Computed values

According to optB88-vdW, hexagonal Hf4C2AsS (space group P-6m2) has a density of states within about 0.2 eV of the Fermi level of 0.349 states/eV per atom.

At the r2SCAN+D3(BJ) level, the monoclinic ordered Hf0.25Zr0.5Ti0.25N (010) surface (space group C2/m) (film 7.9 angstroms in thickness) shows a density of states within about 0.2 eV of the Fermi level of 0.449 states/eV per atom.

At the hybrid DFT (HSE06) level, the monoclinic NbHf2VC4 (010) surface (space group C2/m) (film 7.9 angstroms in thickness) shows a density of states within about 0.2 eV of the Fermi level of 0.212 states/eV per atom.

According to HSE03+SOC, the (010) surface of TaNbMoP3 (space group Cm) (9.8 Å film) has a density of states within about 0.2 eV of the Fermi level of 0.472 states/eV per atom.

At the hybrid DFT (HSE06) level, a thin (11-20)-oriented layer of SnZnYb (t ≈ 9 Å, outermost Sn atoms replaced with Si) shows a density of states within about 0.2 eV of the Fermi level of 0.275 states/eV per atom.

At the hybrid DFT (HSE06) level, the Heusler AlNi2Hf (110) surface (space group Fm-3m) (film 4.3 angstroms in thickness) shows a density of states within about 0.2 eV of the Fermi level of 0.686 states/eV per atom.

At the rev-vdW-DF2 level, tetragonal AlCu2Pt (space group I-4m2) shows a density of states within about 0.2 eV of the Fermi level of 0.337 states/eV per atom and a mean Fermi velocity of 7.972 10⁵ m/s.

According to HISS, the tetragonal Sn3Sc4Y2O2 (101) surface (space group I4/mmm) (film 4.3 angstroms in thickness) has a density of states within about 0.2 eV of the Fermi level of 0.837 states/eV per atom.

According to OFR2, tetragonal Sn2CuPdLa (space group P4/nmm) has a density of states within about 0.2 eV of the Fermi level of 0.438 states/eV per atom.

According to r2SCAN+SOC, the tetragonal Rh2HfLa (110) surface (space group P4/mmm) (film 6.9 angstroms in thickness) has a density of states within about 0.2 eV of the Fermi level of 0.695 states/eV per atom.

At the DFT (r2SCAN) level, the hexagonal AlNiSc (10-10) surface (space group P-62m) (film 11.8 angstroms in thickness) (remark: doubtful) shows a density of states within about 0.2 eV of the Fermi level of 0.788 states/eV per atom.

According to vdW-DF3-opt2, tetragonal ZnRh3Hf4 (space group I4/mmm) has a density of states within about 0.2 eV of the Fermi level of 0.663 states/eV per atom.

At the r2SCAN+rVV10 level, the (100) surface of Ni3Al (space group Pmmn) (4.0 Å film) shows a density of states within about 0.2 eV of the Fermi level of 1.486 states/eV per atom.

According to HSE03, the L12 Pd3Fe (311) surface (film 3.5 angstroms in thickness) (remark: doubtful: the cells may be in different spin or electronic states, so their differences needn't come from the stated change) has a density of states within about 0.2 eV of the Fermi level of 0.421 states/eV per atom, a spin polarisation near the Fermi level of -31.12 % and a largest spin moment on one atom of 3.725 μB.

At the r2SCAN+SOC level, NbMo4 (space group Fmmm) shows a density of states within about 0.2 eV of the Fermi level of 0.520 states/eV per atom.

According to DFT (r2SCAN), a thin (010)-oriented layer of barium disilicide (t ≈ 8 Å, outermost Ba atoms replaced with Ca) has a density of states within about 0.2 eV of the Fermi level of 0.358 states/eV per atom.